First-principles data

ωB97M-V//ωB97X-D3(BJ) gives a gas-phase ligand-exchange intermediate (reactants ReCl₅ + AlI₃, products ReCl₄I + AlClI₂) (triplet PES, product bonds already made and reactant bonds still in place) (remark: not checked against measurements; strong spin-orbit coupling is left out) a ΔH_298 with respect to the isolated reactants of -94.6 kJ/mol.
PBE0-D3(BJ)//ωB97X-D3(BJ) gives the encounter complex in the gas-phase protolytic reaction of YCl₃ with CH₃OH yielding Y(CH₃O)Cl₂ and HCl (singlet state) (remark: not checked against measurements) a ΔH_298 with respect to the isolated reactants of -125.9 kJ/mol.